First-principles data

At the MACE-MPA-0 (machine-learned potential) level, N3NbTa2 (space group P-6m2) shows a c44 of 120.3 GPa.

According to DFT-LDA, Zn2AsBr (space group R3m) has a c44 of 9.20 GPa.

According to DFT-LDA, gallium(III) sulfide (space group P-3m1) (remark: doubtful) has a c44 of 6.79 GPa and a polycrystalline Poisson's ratio ν (Hill average) of 0.305.

At the AM05 level, AuPt3 (space group Pm-3m) shows a c44 of 87.37 GPa, a polycrystalline Poisson's ratio ν (Hill average) of 0.380, a longitudinal sound speed in the polycrystalline material of 4.018 km s⁻¹, a polycrystalline transverse sound velocity of 1.766 km s⁻¹ and a Debye temperature (elastic) of 238.9 K.

According to PET-OMat-S (machine-learned potential), Zn2SeTe (space group P3m1) has a c44 of 18.79 GPa, a polycrystalline Poisson's ratio ν (Hill average) of 0.291, a longitudinal sound speed in the polycrystalline material of 3.816 km s⁻¹, a polycrystalline transverse sound velocity of 2.070 km s⁻¹ and a Debye temperature (elastic) of 230.4 K.

At the PET-OMAD-S (machine-learned potential) level, Cl2CuN2Rh2 (space group R3m) shows a c44 of 20.54 GPa, a polycrystalline Poisson's ratio ν (Hill average) of 0.369, a longitudinal sound speed in the polycrystalline material of 5.119 km s⁻¹, a polycrystalline transverse sound velocity of 2.334 km s⁻¹ and a Debye temperature (elastic) of 327.0 K.

According to GGA-PBE, Al2As3In (space group P3m1) (on the lattice of InAl2Sb3) (remark: doubtful) has a c44 of 22.15 GPa, a polycrystalline Poisson's ratio ν (Hill average) of 0.028, a longitudinal sound speed in the polycrystalline material of 3.625 km s⁻¹, a polycrystalline transverse sound velocity of 2.527 km s⁻¹ and a Debye temperature (elastic) of 256.9 K.

According to MACE-MPA-0 (machine-learned potential), CaMoO6Zr (space group P312) has a c44 of 28.48 GPa, a polycrystalline Poisson's ratio ν (Hill average) of 0.305, a longitudinal sound speed in the polycrystalline material of 5.706 km s⁻¹, a polycrystalline transverse sound velocity of 3.022 km s⁻¹ and a Debye temperature (elastic) of 416.2 K.

At the PET-OMAD-S (machine-learned potential) level, Sn4S3Te (space group R-3m) shows a c44 of 44.64 GPa, a polycrystalline Poisson's ratio ν (Hill average) of 0.308, a longitudinal sound speed in the polycrystalline material of 3.836 km s⁻¹, a polycrystalline transverse sound velocity of 2.021 km s⁻¹ and a Debye temperature (elastic) of 229.1 K.

At the PET-OMAD-S (machine-learned potential) level, CdAgCu2 (space group P4/mmm) shows a c44 of 64.63 GPa, a polycrystalline Poisson's ratio ν (Hill average) of 0.358, a longitudinal sound speed in the polycrystalline material of 4.112 km s⁻¹, a polycrystalline transverse sound velocity of 1.936 km s⁻¹ and a Debye temperature (elastic) of 264.9 K.

At the SevenNet-l3i5 (machine-learned potential) level, BiGaPd3S2 (space group R-3m) shows a c44 of 25.31 GPa.

At the MACE-MPA-0 (machine-learned potential) level, CaAl2Si2-type As2BaMg2 shows a c44 of 37.22 GPa, a polycrystalline Poisson's ratio ν (Hill average) of 0.243, a longitudinal sound speed in the polycrystalline material of 4.788 km s⁻¹, a polycrystalline transverse sound velocity of 2.789 km s⁻¹ and a Debye temperature (elastic) of 305.5 K.

According to PET-OMat-S (machine-learned potential), HfMoN2 (space group P-6) has a c44 of 146.5 GPa, a polycrystalline Poisson's ratio ν (Hill average) of 0.289, a longitudinal sound speed in the polycrystalline material of 6.476 km s⁻¹, a polycrystalline transverse sound velocity of 3.527 km s⁻¹ and a Debye temperature (elastic) of 517.0 K.

According to MACE-MPA-0 (machine-learned potential), ordered Sn0.5Si0.5C (space group P3m1) has a c44 of 63.66 GPa.

According to PET-OMat-S (machine-learned potential), Al2CoCu (space group P4/mmm) has a c44 of 111.3 GPa, a polycrystalline Poisson's ratio ν (Hill average) of 0.296, a longitudinal sound speed in the polycrystalline material of 6.230 km s⁻¹, a polycrystalline transverse sound velocity of 3.355 km s⁻¹ and a Debye temperature (elastic) of 481.3 K.

At the SevenNet-l3i5+D3(BJ) (machine-learned potential) level, CdMgO6Sn2 (space group R3) shows a c44 of 47.63 GPa, a polycrystalline Poisson's ratio ν (Hill average) of 0.317, a longitudinal sound speed in the polycrystalline material of 5.848 km s⁻¹, a polycrystalline transverse sound velocity of 3.030 km s⁻¹ and a Debye temperature (elastic) of 437.3 K.